Simulation summary

r2SCAN ΔSCF on r2SCAN+rVV10 geometries gives a surface Mo atom (bonded to 2 O and 10 Mo, and to O of the adsorbate; 1.1 Å below the adsorbate-free surface's top heavy atom) beside intact adsorbed tricarbonyl(1,3-cyclohexadiene)ruthenium on Mo(110), with half a layer of O in threefold hollows (2×1) (coverage 0.89 per nm²) (remark: its lab check passed, but had no case like this; at best metastable, as a reacted form is lower) a Mo 3d5/2 binding energy (referenced to the Fermi level, calibrated to one measured line) of 228.34 eV, a Mo 3d5/2 CLS relative to the substrate component of 0.45 eV, a ΔBE_initial(Mo 3d5/2) vs. substrate peak of 0.56 eV and a final-state contribution to the Mo 3d5/2 core-level shift relative to the substrate peak of -0.11 eV.